{"formula": "Ni3Pd3CoMn", "sg": "P-4m2", "case": "+1% biaxial strain in the (001) plane", "xc": "DFT-PBEsol", "a-axis lattice constant [Å]": 3.691, "lattice parameter c [Å]": 7.341, "mass density [g/cm^3]": 10.12, "mean nearest-neighbour (NN) spacing [Å]": 2.584, "minimum distance from Ni to its nearest neighbors [Å]": 2.569, "first-shell Ni bond distance (max.) [Å]": 2.618}
{"formula": "ordered MoS0.75Te1.25", "sg": "Pm", "case": "+1.5% biaxial strain in the (001) plane", "xc": "PBE+D3(BJ)", "a-axis lattice constant [Å]": 6.172, "lattice parameter b [Å]": 3.387, "lattice parameter c [Å]": 12.60, "mass density [g/cm^3]": 7.053, "mean nearest-neighbour (NN) spacing [Å]": 2.565, "minimum distance from Te to its nearest neighbors [Å]": 2.697}